Simulation summary

At the r2SCAN level, Ti4SiB7 (P-3m1) shows a density of 4.36 g/cm³, an energy above competing phases of 57 meV/atom, a cohesive energy of 6.55 eV/atom and a states at Fermi level of 0.15 per eV per atom.
According to r2SCAN+rVV10, YTa3W2MoS12 (P21/m) (ISPIN = 1) has a density of 6.53 g/cm³ and a cohesive energy of 5.93 eV/atom.
According to r2SCAN, SrLaAlTiO6 (P4mm) has a density of 5.78 g/cm³, an energy above competing phases of 15 meV/atom and a cohesive energy of 6.62 eV/atom.
According to r2SCAN, BiAl(BO3)2 (R-3) has a density of 5.76 g/cm³, an energy above competing phases of 3 meV/atom and a cohesive energy of 6.01 eV/atom.
According to HSE06, NdBi2CuO4Cl2 (I-4m2) has a density of 7.03 g/cm³ and an energy above competing phases of 0 meV/atom.
At the r2SCAN+rVV10 level, Pt2B (P-3m1) shows a density of 17.02 g/cm³, an energy above competing phases of 102 meV/atom, a cohesive energy of 6.35 eV/atom and a states at Fermi level of 0.30 per eV per atom.
According to r2SCAN, RbZr2N3 (I4/mmm) has a density of 5.34 g/cm³ and a cohesive energy of 5.91 eV/atom.
At the r2SCAN level, NaLiCdGeO4 (Pc) shows a density of 4.47 g/cm³, an energy above competing phases of 11 meV/atom and a cohesive energy of 4.22 eV/atom.
According to r2SCAN, RbCuZrS3 (P21/m) has a density of 3.93 g/cm³, an energy above competing phases of 15 meV/atom and a cohesive energy of 4.68 eV/atom.
According to r2SCAN+rVV10, KNaCdTe2 (Cmc21) has a density of 4.38 g/cm³, an energy above competing phases of -32 meV/atom and a cohesive energy of 2.67 eV/atom.
At the r2SCAN level, FeCo3Ga4 (Im-3m) shows a density of 8.90 g/cm³, an energy above competing phases of 92 meV/atom, a cohesive energy of 3.90 eV/atom and a states at Fermi level of 0.34 per eV per atom.
At the r2SCAN level, RbCa2Ta3O10 (rubidium calcium tantalate) (P21/c) shows a density of 6.45 g/cm³, an energy above competing phases of -2 meV/atom and a cohesive energy of 6.76 eV/atom.
At the r2SCAN level, BaIn3Ta4O12 (R-3m) shows a density of 7.72 g/cm³, an energy above competing phases of 71 meV/atom, a cohesive energy of 6.41 eV/atom and a states at Fermi level of 0.08 per eV per atom.
At the r2SCAN level, CrB-type ThCo shows a density of 11.83 g/cm³, an energy above competing phases of -55 meV/atom, a cohesive energy of 5.50 eV/atom and a states at Fermi level of 0.65 per eV per atom.
At the r2SCAN level, BeZnSi2As4 (I-42m) shows a density of 4.45 g/cm³, an energy above competing phases of 27 meV/atom and a cohesive energy of 3.52 eV/atom.
According to r2SCAN, Ca8W7TeO32 (P-4) has a density of 5.98 g/cm³, an energy above competing phases of 7 meV/atom and a cohesive energy of 6.21 eV/atom.